DFT results

HSE06 hybrid DFT run on hexagonal BaAl2O4 (space group P6_322, No. 182) finished: ΔEf = -3.17 eV/atom [experimental value: BaAl2O4 (P63): formation enthalpy -2326 kJ/mol, or -3.444 eV/atom]
r2SCAN+rVV10 run on cubic NaTaKr2F6 (space group Fm-3m, No. 225) finished: mean refractive index change per unit pressure = 19.21 10⁻³ per GPa, maximum acousto-optic figure of merit M2 for longitudinal waves = 13.94 10⁻¹⁵ s³/kg, maximum n⁷p²/(ρv) for Brillouin scattering = 99.2 10⁻⁹ m² s/kg